First-principles data

compound & space group & case & theory & formation energy [eV/atom] \\
\hline
ScAlZrSe5 & C2/m & - & r2SCAN+rVV10 & -1.49 \\
Nd2PdBi & P21/c & no spin & DFT-r2SCAN & -0.90 \\